Within RPBE//rev-vdW-DF2, Al(CH3CH(CH2)CH3)3 adsorbed on Al/Ni-terminated NiAl(110) precovered with 1.8 dmap per nm² (1.64 nm² cell, dmap: 1-dimethylamino-2-propoxide) (remark: the same calculation in rev-vdW-DF2 missed its lab check on clean surfaces) is found to have a binding energy to the surface (negative if bound) of 0.59 eV. Co(Me-amd)2 adsorbed on Co/Si-terminated CoSi(100) precovered with 2.6 Me-amd per nm² (1.56 nm² cell, Me-amd: N,N'-dimethylacetamidinate) was studied in r2SCAN+rVV10//rev-vdW-DF2 (remark: the same calculation in rev-vdW-DF2 missed its lab check on clean surfaces; the surface itself rearranges; the energy of spin polarization is rev-vdW-DF2's; the layer rearranges into a higher form than its reference, and a lower one may exist; the slab's lower magnetic state isn't used; may be bound too weakly, as this method favours another spin), where its binding energy to the surface (negative if bound) equals -1.19 eV and its ΔE_ads relative to the clean surface (positive = weaker adsorption) equals 3.79 eV. Cl2 adsorbed on fluorinated rutile TiO2(110) with 5.2 terminal and 5.2 bridging F per nm² (coverage 0.87 × 10¹⁴ cm⁻², molecular state) was studied in rev-vdW-DF2//r2SCAN+rVV10 (remark: not checked against measurements; depends on the slab's thickness; the surface is metastable, as it has a lower form), where its ΔE_ads (negative means binding) equals -0.21 eV. HfCp(NMe2)3 adsorbed on Si0.5Ge0.5(100), with OH on each dimer's Si and H on its Ge, on alternate sides of the row (coverage 0.82 per nm², intact) was studied in HSE06-D3//r2SCAN+rVV10 (remark: not checked against measurements; one random arrangement of the alloy), where its ΔE_ads (negative means binding) equals -1.11 eV. Within RPBE-D3//r2SCAN+rVV10, HNMe2 adsorbed on fluorinated MgO(111), with 13.1 bridging F per nm² (coverage 1.09 × 10¹⁴ cm⁻², molecular state) (remark: not checked against measurements) is found to have a ΔE_ads (negative means binding) of -0.32 eV. CH4 adsorbed on amorphous Ta2O5 with 4.7 OH per nm² (coverage 0.79 per nm², intact) was studied in ωB97M-V//r2SCAN+rVV10 (remark: not checked against measurements; one small patch, and a learned potential made the glass; the surface is metastable, as it has a lower form), where its ΔE_ads (negative means binding) equals -0.28 eV. RuO4 adsorption on the pristine TiN(111) slab with Ti termination (coverage 1.08 × 10¹⁴ cm⁻², molecular state) was studied in r2SCAN+rVV10 (remark: this method missed its lab check; partly dissociated, with a bond stretched by over 18%; may include a change of the slab's magnetic state; the slab's magnetism is unchecked; the slab's magnetism is probably much exaggerated; at best metastable, as a reacted form is lower in r2SCAN+rVV10), where its ΔE_ads (negative means binding) equals -12.25 eV. Within rev-vdW-DF2, adsorbed Si2H6 on dmap-precovered (1.9 nm⁻²) Ni/Si-terminated NiSi(111) (1.54 nm² cell, dmap: 1-dimethylamino-2-propoxide) (remark: this method missed its lab check on clean surfaces; an adsorbed state may be short-lived; the layer has a lower arrangement that the search missed) is found to have a binding energy to the surface (negative if bound) of -0.44 eV. atomic N adsorbed on bare Ag(111) (coverage 0.87 per nm²) was studied in r2SCAN+rVV10 (remark: this method missed its lab check), where its ΔE_ads (negative means binding) equals -1.89 eV and its adsorption energy per half N2 molecule consumed, free N2 as reference equals 2.90 eV. Within rev-vdW-DF2, Si2H6 on Si-terminated tetragonal MoSi2(112) with 9.7 CO nm⁻² preadsorbed (1.24 nm² of surface per periodic cell) (remark: this method missed its lab check on clean surfaces; the surface itself rearranges; the layer has a lower arrangement that the search missed; may include a further rebuilding of the surface) is found to have a binding energy to the surface (negative if bound) of -0.32 eV and a ΔE_ads relative to the clean surface (positive = weaker adsorption) of 0.07 eV. Within RPBE//rev-vdW-DF2, PtF6 adsorbed on a PtSi(011) slab (axes b < a < c), Si-terminated and precovered with 5.1 F per nm² (1.58 nm² of surface per periodic cell) (remark: the same calculation in rev-vdW-DF2 missed its lab check on clean surfaces; the surface itself rearranges; an adsorbed state may be short-lived) is found to have a binding energy to the surface (negative if bound) of -2.67 eV. MoO2I2(ads) on NH-precovered Mo(321) with a NH areal density of 12.6 × 10^14 cm⁻² (1.11 nm² of surface per periodic cell) was studied in rev-vdW-DF2 (remark: this method missed its lab check on clean surfaces; it may split as it lands), where its binding energy to the surface (negative if bound) equals -4.07 eV. Within HSE06-D3//r2SCAN+rVV10, OH adsorbed on fluorinated α-Al2O3(0001), with 5.1 terminal F and 5.1 bridging F per nm² (coverage 0.73 per nm², intact) (remark: not checked against measurements) is found to have a ΔE_ads (negative means binding) of -0.82 eV. CoCp(CO)2 adsorbed on Si-terminated CoSi2(111) precovered with 2.7 N(CH3)2 per nm² (1.49 nm² cell) was studied in r2SCAN+rVV10//rev-vdW-DF2 (remark: the same calculation in rev-vdW-DF2 missed its lab check on clean surfaces), where its binding energy to the surface (negative if bound) equals -1.46 eV and its ΔE_ads relative to the clean surface (positive = weaker adsorption) equals 0.16 eV. Within optB88-vdW//rev-vdW-DF2, HI adsorbed on the Ru(0001) surface with 2.5 preadsorbed acetylacetonate ligands per nm² (1.59 nm² cell, acac: acetylacetonate) (remark: the same calculation in rev-vdW-DF2 missed its lab check on clean surfaces; an adsorbed state may be short-lived; only a state on top of the layer, and a chemisorbed one may have been missed) is found to have a binding energy to the surface (negative if bound) of -0.61 eV. WCl5 adsorbed on hydroxylated wurtzite ZnO(0001), with 5.6 bridging OH per nm² (coverage 0.92 per nm², intact) was studied in r2SCAN+rVV10 (remark: not checked against measurements; the slab has an unscreened polarization field; at best metastable, as a reacted form is lower in r2SCAN+rVV10; a bond of the surface opens), where its ΔE_ads (negative means binding) equals -4.66 eV.